GW (G0W0@PBE) run on silver(I) nitrate (R3m) finished: theoretical bandgap = 4.3 eV